Simulation summary

- trigonal Cu11Zn6GeSe3S15 (P31m, trigonal): r2SCAN meta-GGA ρ_calc 4.64 g/cm^3, cohesive energy 3.49 eV/atom, Fermi-level density of states 0.504 per eV per atom
- YSc2Ti3B12 (P6mm): r2SCAN meta-GGA ρ_calc 4.37 g/cm^3, formation energy with respect to competing phases 15 meV atom⁻¹, cohesive energy 6.52 eV/atom, Fermi-level density of states 0.24 per eV per atom
- monoclinic ScIrSe3 (P2_1/c, monoclinic), non-spin-polarized: r²SCAN+rVV10 ρ_calc 7.68 g/cm^3, cohesive energy 4.97 eV/atom
- triclinic Ra2BaCoO4(O2) (P-1, triclinic): r²SCAN+U ρ_calc 6.64 g/cm^3, formation energy with respect to competing phases 50 meV atom⁻¹
- monoclinic Cs4Hg3Cd3Te6S2 (C2, monoclinic): r2SCAN meta-GGA ρ_calc 5.64 g/cm^3, formation energy with respect to competing phases 24 meV atom⁻¹, cohesive energy 2.28 eV/atom
- trigonal Na2LiCa3Mg3Sb2PTe3 (P31m, trigonal): r2SCAN meta-GGA ρ_calc 3.59 g/cm^3, cohesive energy 3.17 eV/atom
- orthorhombic TaO(AsO4) (Cmc2_1, orthorhombic): r2SCAN meta-GGA ρ_calc 5.11 g/cm^3, formation energy with respect to competing phases -60 meV atom⁻¹, cohesive energy 5.80 eV/atom
- hexagonal V4Au5N3 (P-6m2, hexagonal): r2SCAN meta-GGA ρ_calc 13.30 g/cm^3, cohesive energy 4.82 eV/atom, Fermi-level density of states 0.466 per eV per atom
- monoclinic SrLaMnNbO6 (Pc, monoclinic): r²SCAN+U ρ_calc 5.90 g/cm^3, formation energy with respect to competing phases -18 meV atom⁻¹
- ε-NiIn: r2SCAN meta-GGA ρ_calc 8.47 g/cm^3, cohesive energy 3.75 eV/atom, Fermi-level density of states 0.42 per eV per atom
- orthorhombic stannous tungstate (SnWO4) (Pnna, orthorhombic): r²SCAN+U ρ_calc 7.37 g/cm^3, formation energy with respect to competing phases 8 meV atom⁻¹
- rhombohedral bismuth triselenide (R-3m, rhombohedral): r²SCAN+rVV10 ρ_calc 7.48 g/cm^3, cohesive energy 3.08 eV/atom; vs lab value: density = 7.7 g/cm³ (293 K), cohesive energy = 2.62 eV per atom (heats of formation)